Calculated properties

Pb$_{2}$ClF$_{5}$ [No. 107] / GGA-PBEsol (remark: doubtful: the cell and its end members may not have kept one structure) / energy of mixing ΔE$_{mix}$ (reference states: PbF$_{3}$ and PbCl$_{3}$, both in space group Fm$\bar{3}$m) -0.770 meV atom⁻¹